Task: estimate the r2SCAN meta-GGA result for a metal with a share of the trapped electrons at an O vacancy holding one H (charge -1; with two electrons trapped on metals) in a-InGaZnO<sub>4</sub> (low density, 4.75 g/cc) (remark: such values missed their lab check; a learned potential made the glass; some sites may ionize in a larger cell; some sites aren't minima in HSE06; most sites are probably less stable than at charge +1).
Answer: size of the quadrupole coupling C_Q of ⁷¹Ga (mean over 5 sites where that is Ga) 24.2 MHz, size of the quadrupole coupling C_Q of ⁷¹Ga (lowest of 5 sites where that is Ga) 10.9 MHz, size of the quadrupole coupling C_Q of ⁷¹Ga (highest of 5 sites where that is Ga) 51.7 MHz and scatter (1σ) of the size of the quadrupole coupling C_Q of ⁷¹Ga (over 5 sites where that is Ga) 17.1 MHz